DFT results

## Ti₂IrSi₂ (Immm, #71)
GGA-PBEsol results
remark: without LO-TO splitting
maximum zone-center phonon frequency (no LO-TO splitting): 525 1/cm

## Rb₂Au₆Se₃S (Cm, #8)
r²SCAN results
remark: without LO-TO splitting
maximum zone-center phonon frequency (no LO-TO splitting): 329 1/cm

## ordered ZnS₀.₆Te₀.₄ (I4̄m2, #119)
PET-MAD-S 1.6 (machine-learned potential) results
remark: without LO-TO splitting
maximum zone-center phonon frequency (no LO-TO splitting): 302 1/cm

## In6Si5 (R-3c)
PET-MAD-S 1.6 (machine-learned potential) results
remark: without LO-TO splitting
maximum zone-center phonon frequency (no LO-TO splitting): 407 1/cm

## Li₂CdGeS₃Se (Cm, #8)
GGA-PBEsol results
remark: without LO-TO splitting
maximum zone-center phonon frequency (no LO-TO splitting): 393 1/cm

## GeSi5C5Sn (P3m1)
GFN1-xTB (tight binding) results
remark: without LO-TO splitting
maximum zone-center phonon frequency (no LO-TO splitting): 834 1/cm

## Sr₅CaAg₄Li₂ (C2/m, #12)
GGA-PBEsol results
remark: without LO-TO splitting
maximum zone-center phonon frequency (no LO-TO splitting): 275 1/cm

## Au₆LiAg (Cmmm, #65), uniaxial [010] strain of -1.5%
MACE-MPA-0 (machine-learned potential) results
remark: without LO-TO splitting
maximum zone-center phonon frequency (no LO-TO splitting): 252 1/cm

## Hg4SiGe3 (R3m), on the lattice of Sn4SiGe3
PET-OMat-S (machine-learned potential) results
remark: without LO-TO splitting
maximum zone-center phonon frequency (no LO-TO splitting): 281 1/cm

## Ag₄LiI₅ (R3̄m, #166)
MACE-MPA-0 (machine-learned potential) results
remark: without LO-TO splitting
maximum zone-center phonon frequency (no LO-TO splitting): 209 1/cm

## ordered Sn₀.₂Si₀.₈ (Imm2, #44)
GGA-PBEsol results
remark: without LO-TO splitting
maximum zone-center phonon frequency (no LO-TO splitting): 489 1/cm

## LiO2Cl (Cmcm), at 3 GPa
LDA results
remark: without LO-TO splitting
maximum zone-center phonon frequency (no LO-TO splitting): 826 1/cm

## Ti2Fe3P2 (R3m), on the lattice of Ti2Ru3P2
GGA-PBEsol results
remark: without LO-TO splitting
maximum zone-center phonon frequency (no LO-TO splitting): 295 1/cm

## Y2In2GaN5 (R-3m)
r²SCAN results
remark: without LO-TO splitting
maximum zone-center phonon frequency (no LO-TO splitting): 599 1/cm

## Ta5MoSi2 (P-4m2)
PET-MAD-S 1.6 (machine-learned potential) results
remark: without LO-TO splitting
maximum zone-center phonon frequency (no LO-TO splitting): 290 1/cm

## Na4Cu2PSb (Amm2)
r²SCAN results
remark: without LO-TO splitting
maximum zone-center phonon frequency (no LO-TO splitting): 360 1/cm